DFT results

[r²SCAN+U] Sr2Co(CO3)F5 (P2_1/c): cobalt 3d occupation number per atom = 7.0, centre of gravity of the occupied Co 3d states with respect to the top of the valence band = -2.27 eV, carbon 2p occupation number per atom = 1.4, centre of gravity of the occupied C 2p states with respect to the top of the valence band = -5.62 eV, oxygen 2p occupation number per atom = 4.8, centre of gravity of the occupied O 2p states with respect to the top of the valence band = -2.80 eV
[r2SCAN] FeRh7 (Fm-3m): iron 3d occupation number per atom = 6.4, barycentre of the filled part of the Fe 3d band referenced to the Fermi energy = -3.93 eV, rhodium 4d occupation number per atom = 8.2, barycentre of the filled part of the Rh 4d band referenced to the Fermi energy = -3.03 eV
[r2SCAN] Rb2WF8 (Imm2): rubidium 4p occupation number per atom = 6.0, centre of gravity of the occupied Rb 4p states with respect to the top of the valence band = -6.91 eV, tungsten 5d occupation number per atom = 2.6, centre of gravity of the occupied W 5d states with respect to the top of the valence band = -4.47 eV, fluorine 2p occupation number per atom = 5.5, centre of gravity of the occupied F 2p states with respect to the top of the valence band = -2.05 eV
[r2SCAN] LaSi2 (P6/mmm): lanthanum 5d occupation number per atom = 2.2, barycentre of the filled part of the La 5d band referenced to the Fermi energy = -2.58 eV, lanthanum 4f occupation number per atom = 0.2, barycentre of the filled part of the La 4f band referenced to the Fermi energy = -1.23 eV, silicon 3p occupation number per atom = 2.8, barycentre of the filled part of the Si 3p band referenced to the Fermi energy = -3.86 eV
[r²SCAN+rVV10] HoTeI (Pmmn): holmium 5d occupation number per atom = 1.9, tellurium 5s occupation number per atom = 1.7, centre of gravity of the occupied Te 5s states with respect to the top of the valence band = -10.30 eV, tellurium 5p occupation number per atom = 4.6, centre of gravity of the occupied Te 5p states with respect to the top of the valence band = -1.82 eV, iodine 5p occupation number per atom = 5.3
[r2SCAN] LaPd2PtGe (I4mm): platinum 5d occupation number per atom = 8.9, barycentre of the filled part of the Pt 5d band referenced to the Fermi energy = -3.56 eV, germanium 4s occupation number per atom = 1.4, barycentre of the filled part of the Ge 4s band referenced to the Fermi energy = -9.40 eV, germanium 4p occupation number per atom = 2.7, barycentre of the filled part of the Ge 4p band referenced to the Fermi energy = -3.78 eV
[r²SCAN+rVV10] In7SnBi2 (P-1): tin 5p occupation number per atom = 2.3, barycentre of the filled part of the Sn 5p band referenced to the Fermi energy = -2.94 eV, bismuth 6s occupation number per atom = 1.8, barycentre of the filled part of the Bi 6s band referenced to the Fermi energy = -10.76 eV, bismuth 6p occupation number per atom = 3.1, barycentre of the filled part of the Bi 6p band referenced to the Fermi energy = -2.79 eV
[r2SCAN] LaCuSbO (P4/nmm): antimony 5s occupation number per atom = 1.7, barycentre of the filled part of the Sb 5s band referenced to the Fermi energy = -9.26 eV, antimony 5p occupation number per atom = 3.9, barycentre of the filled part of the Sb 5p band referenced to the Fermi energy = -2.40 eV, oxygen 2p occupation number per atom = 4.7, barycentre of the filled part of the O 2p band referenced to the Fermi energy = -3.91 eV
[r2SCAN] Cu6GaAl (Pmm2): copper 3d occupation number per atom = 9.7, barycentre of the filled part of the Cu 3d band referenced to the Fermi energy = -3.47 eV, gallium 4s occupation number per atom = 1.3, barycentre of the filled part of the Ga 4s band referenced to the Fermi energy = -7.32 eV, gallium 4p occupation number per atom = 2.9, barycentre of the filled part of the Ga 4p band referenced to the Fermi energy = -4.04 eV
[r2SCAN] MgPd2Al (P4/mmm): palladium 4d occupation number per atom = 9.5, barycentre of the filled part of the Pd 4d band referenced to the Fermi energy = -3.70 eV, aluminum 3p occupation number per atom = 2.3, barycentre of the filled part of the Al 3p band referenced to the Fermi energy = -3.95 eV
[r2SCAN] Y2Rh4Cu2B (I4/mmm): yttrium 4d occupation number per atom = 2.1, barycentre of the filled part of the Y 4d band referenced to the Fermi energy = -2.70 eV, rhodium 4d occupation number per atom = 8.4, barycentre of the filled part of the Rh 4d band referenced to the Fermi energy = -2.32 eV, copper 3d occupation number per atom = 9.7, barycentre of the filled part of the Cu 3d band referenced to the Fermi energy = -2.98 eV
[r²SCAN+rVV10] C15H12CdN4O4 (P-1): cadmium 4d occupation number per atom = 10, centre of gravity of the occupied Cd 4d states with respect to the top of the valence band = -6.07 eV, carbon 2p occupation number per atom = 2.7, centre of gravity of the occupied C 2p states with respect to the top of the valence band = -4.86 eV, oxygen 2p occupation number per atom = 4.8, centre of gravity of the occupied O 2p states with respect to the top of the valence band = -2.73 eV
[r2SCAN] CrN (Cmcm): chromium 3d occupation number per atom = 4.4, centre of gravity of the occupied Cr 3d states with respect to the top of the valence band = -2.61 eV, nitrogen 2p occupation number per atom = 4.2, centre of gravity of the occupied N 2p states with respect to the top of the valence band = -4.23 eV
[r²SCAN+rVV10] C12H22CdCl2N4S2 (P-1): nitrogen 2p occupation number per atom = 3.7, centre of gravity of the occupied N 2p states with respect to the top of the valence band = -5.18 eV, hydrogen 1s occupation number per atom = 0.7, centre of gravity of the occupied H 1s states with respect to the top of the valence band = -5.38 eV, cadmium 4d occupation number per atom = 10, centre of gravity of the occupied Cd 4d states with respect to the top of the valence band = -6.95 eV
[r2SCAN] V12CuGa3 (Pmmm): vanadium 3d occupation number per atom = 4.0, barycentre of the filled part of the V 3d band referenced to the Fermi energy = -1.54 eV, copper 3d occupation number per atom = 9.6, barycentre of the filled part of the Cu 3d band referenced to the Fermi energy = -3.76 eV, gallium 4s occupation number per atom = 1.2, barycentre of the filled part of the Ga 4s band referenced to the Fermi energy = -7.34 eV
[r2SCAN] CuAlGe2S6 (C2/c): copper 3d occupation number per atom = 9.7, centre of gravity of the occupied Cu 3d states with respect to the top of the valence band = -1.37 eV, aluminum 3p occupation number per atom = 1.6, germanium 4s occupation number per atom = 1.2, centre of gravity of the occupied Ge 4s states with respect to the top of the valence band = -10.52 eV, germanium 4p occupation number per atom = 2.1
[r2SCAN] Ni8Ga (I4/mmm): nickel 3d occupation number per atom = 8.8, barycentre of the filled part of the Ni 3d band referenced to the Fermi energy = -2.15 eV, gallium 4s occupation number per atom = 1.3, barycentre of the filled part of the Ga 4s band referenced to the Fermi energy = -7.90 eV, gallium 4p occupation number per atom = 2.7, barycentre of the filled part of the Ga 4p band referenced to the Fermi energy = -4.44 eV
[r²SCAN+U] Ta3VO8 (Cm): tantalum 5d occupation number per atom = 2.5, barycentre of the filled part of the Ta 5d band referenced to the Fermi energy = -6.87 eV, vanadium 3d occupation number per atom = 3.4, barycentre of the filled part of the V 3d band referenced to the Fermi energy = -1.86 eV, oxygen 2p occupation number per atom = 4.9, barycentre of the filled part of the O 2p band referenced to the Fermi energy = -6.29 eV
[r²SCAN+rVV10] C14H11ClN2O4S (P2_1): nitrogen 2p occupation number per atom = 4.1, centre of gravity of the occupied N 2p states with respect to the top of the valence band = -5.01 eV, sulfur 3p occupation number per atom = 1.6, centre of gravity of the occupied S 3p states with respect to the top of the valence band = -7.51 eV, chlorine 3p occupation number per atom = 5.1, centre of gravity of the occupied Cl 3p states with respect to the top of the valence band = -3.07 eV
[r2SCAN] LaSiF7 (P21/m): lanthanum 5d occupation number per atom = 0.8, centre of gravity of the occupied La 5d states with respect to the top of the valence band = -2.55 eV, lanthanum 4f occupation number per atom = 0.2, centre of gravity of the occupied La 4f states with respect to the top of the valence band = -1.67 eV, silicon 3p occupation number per atom = 0.6, centre of gravity of the occupied Si 3p states with respect to the top of the valence band = -4.30 eV
[r2SCAN] MnFe2Co (I4/mmm): manganese 3d occupation number per atom = 5.6, barycentre of the filled part of the Mn 3d band referenced to the Fermi energy = -3.46 eV, iron 3d occupation number per atom = 6.7, barycentre of the filled part of the Fe 3d band referenced to the Fermi energy = -2.86 eV, cobalt 3d occupation number per atom = 7.9, barycentre of the filled part of the Co 3d band referenced to the Fermi energy = -2.28 eV
[r²SCAN+rVV10] Hg(CF3SO3)2·2H2O (P-1): sulfur 3p occupation number per atom = 1.4, centre of gravity of the occupied S 3p states with respect to the top of the valence band = -5.68 eV, oxygen 2p occupation number per atom = 4.9, centre of gravity of the occupied O 2p states with respect to the top of the valence band = -3.02 eV, fluorine 2p occupation number per atom = 5.1, centre of gravity of the occupied F 2p states with respect to the top of the valence band = -4.94 eV
[r²SCAN+rVV10] C7H13Cl2N3OPt (P-1): carbon 2p occupation number per atom = 2.7, centre of gravity of the occupied C 2p states with respect to the top of the valence band = -5.25 eV, oxygen 2p occupation number per atom = 5.0, centre of gravity of the occupied O 2p states with respect to the top of the valence band = -4.10 eV, chlorine 3p occupation number per atom = 5.6, centre of gravity of the occupied Cl 3p states with respect to the top of the valence band = -1.59 eV
[r2SCAN] Ca3Pd7Sb4 (C2/m): palladium 4d occupation number per atom = 9.4, barycentre of the filled part of the Pd 4d band referenced to the Fermi energy = -3.03 eV, antimony 5s occupation number per atom = 1.6, barycentre of the filled part of the Sb 5s band referenced to the Fermi energy = -9.94 eV, antimony 5p occupation number per atom = 3.8, barycentre of the filled part of the Sb 5p band referenced to the Fermi energy = -3.41 eV